{"formula": "Hg4Zn2SSe5", "sg": "P3m1", "xc": "LDA", "calculated band gap [eV]": 0.00}
{"formula": "TiGeO4", "sg": "P21/c", "xc": "PBEsol", "calculated band gap [eV]": 1.45}
{"formula": "Sr3GeH2", "sg": "Cmcm", "case": "on the lattice of Sr3PbH2", "xc": "ωB97X", "calculated band gap [eV]": 3.98}
{"formula": "C6H2Br2N2O", "sg": "P212121", "case": "P = 1 GPa", "xc": "HSE06+D3(BJ)", "calculated band gap [eV]": 2.67}
{"formula": "fcc Co", "case": "-2% uniaxial strain parallel to [001]", "xc": "HSE06", "calculated band gap [eV]": 0.00, "experimental value": "unstrained Co (A1, Fm-3m): band gap = 0 eV (metallic, no gap)"}
{"formula": "Ni5Pd4CoFe", "sg": "Cm", "case": "under biaxial strain of -3% in the (001) plane", "xc": "HSE06", "calculated band gap [eV]": 0.00}
{"formula": "PbAgLiSe2", "sg": "P2/c", "xc": "LDA", "calculated band gap [eV]": 0.53}
{"formula": "CoLaC2", "sg": "P4/nmm", "xc": "revTPSS", "calculated band gap [eV]": 0.00}